## C vacancy near the interface of SiO2 on 4H-SiC(11-20), at a depth of 5.3 Å in the 4H-SiC from interface 2, site bound to 4 Si
HSE06 results
remark: one site in one model; shallow levels aren't counted
stable charge state at the VBM of 4H-SiC: 2 e
equilibrium defect charge with E<sub>F</sub> aligned to the bottom of the conduction band of 4H-SiC: -2 e